Calculated properties

[r2SCAN+rVV10 on rev-vdW-DF2 geometries] bare (001) surface of the monoclinic polymorph of HfO2, ordered monolayer of the alcohol C18H38O (R-OH → RO* + H*, R = octadecyl, H* on a surface anion), 2.53 molecules/nm², 2 per cell (remark: this kind of calculation missed its lab check; such changes were mostly too negative): change in work function on coating (the step in the vacuum level, with no band bending) = -1.13 eV
[BEEF-vdW on rev-vdW-DF2 geometries] adsorbate-free anatase TiO2(101), ordered monolayer of the thiol C12H23F3S (R-SH → RS* + H*, R = 12,12,12-trifluorododecyl, H* on a surface anion), 2.58 molecules/nm², 1 per cell (remark: this kind of calculation missed its lab check; such changes were mostly too negative; protons moved, so the layer isn't quite the equation's product): change in work function on coating (the step in the vacuum level, with no band bending) = -0.64 eV
[BEEF-vdW on rev-vdW-DF2 geometries] pristine α-Al2O3(0001), ordered monolayer of the carboxylic acid C11H5F17O2 (R-COOH → RCOO* + H*, R = 1H,1H,2H,2H-perfluorodecyl, H* on a surface anion), 2.04 molecules/nm², 2 per cell (remark: this kind of calculation missed its lab check; such changes were mostly too negative; a surface atom has sunk, which raises the work function, and another form may be as low): change in work function on coating (the step in the vacuum level, with no band bending) = 0.32 eV
[optB88-vdW on rev-vdW-DF2 geometries] bare Cu(100), ordered monolayer of the amine C4H11N (R-NH2 → RNH2*, R = butyl), 5.26 molecules per nm², 2 per cell (remark: this kind of calculation missed its lab check; such changes were mostly too negative; noisy by about 0.05 eV): change in work function on coating = -2.91 eV
[r2SCAN+rVV10 on rev-vdW-DF2 geometries] bare Cu2O(111), ordered monolayer of the phosphonic acid C11H26NO3P (R-PO(OH)2 → RPO3H* + H*, R = 11-aminoundecyl, H* on a surface anion), 3.23 molecules per nm², 1 per cell (remark: this kind of calculation missed its lab check; such changes were mostly too negative; a non-stoichiometric surface may be more stable; includes a rearrangement of the surface): change in work function on coating (the step in the vacuum level, with no band bending) = -1.66 eV
[r2SCAN+rVV10 on rev-vdW-DF2 geometries] unfunctionalized TiN(100), ordered monolayer of the thiol C12H26S (R-SH → RS* + ½ H2, R = dodecyl), 3.2 molecules/nm², 2 per cell (remark: this kind of calculation missed its lab check; such changes were mostly too negative): change in work function on coating = 1.02 eV
[rev-vdW-DF2] pristine (0001) facet of Ru, ordered monolayer of the thiol C12H10S (R-SH → RS* + ½ H2, R = biphenyl-4-yl), 3.97 molecules/nm², 2 per cell (remark: this kind of calculation missed its lab check; such changes were mostly too negative): change in work function on coating = -1.87 eV
[r2SCAN+rVV10 on rev-vdW-DF2 geometries] bare Mo(110), ordered monolayer of the amine C10H6F17N (R-NH2 → RNH2*, R = 1H,1H,2H,2H-perfluorodecyl), 2.86 molecules per nm², 1 per cell (remark: this kind of calculation missed its lab check; such changes were mostly too negative): change in work function on coating = -1.26 eV
[r2SCAN+rVV10 on rev-vdW-DF2 geometries] bare (001) surface of the monoclinic polymorph of WO3, ordered monolayer of the phosphonic acid C12H11O3P (R-PO(OH)2 → RPO3H* + H*, R = biphenyl-4-yl, H* on a surface anion), 1.84 molecules/nm², 1 per cell (remark: this kind of calculation missed its lab check; such changes were mostly too negative; protons moved, so the layer isn't quite the equation's product): change in work function on coating (the step in the vacuum level, with no band bending) = -1.10 eV
[r2SCAN+rVV10 on rev-vdW-DF2 geometries] pristine (111) facet of Au, ordered monolayer of the thiol C10H5F17S (R-SH → RS* + ½ H2, R = 1H,1H,2H,2H-perfluorodecyl), 2.29 molecules/nm², 1 per cell (remark: this kind of calculation missed its lab check; without the metal adatoms that real thiolates bind; such changes were mostly too negative; without the herringbone reconstruction): change in work function on coating = -0.15 eV
[BEEF-vdW on rev-vdW-DF2 geometries] pristine (0001) facet of Co, ordered monolayer of the sulfonic acid C4H10O3S (R-SO3H → RSO3* + ½ H2, R = butyl), 4.76 molecules/nm², 1 per cell (remark: this kind of calculation missed its lab check; such changes were mostly too negative): change in work function on coating = -0.59 eV
[BEEF-vdW on rev-vdW-DF2 geometries] pristine (110) facet of Ta, ordered monolayer of the phosphonic acid C4H11O3P (R-PO(OH)2 → RPO3H* + ½ H2, R = butyl), 5.21 molecules/nm², 2 per cell (remark: this kind of calculation missed its lab check; such changes were mostly too negative; a proton has passed between the heads, so the equation gives their average form): change in work function on coating = -2.65 eV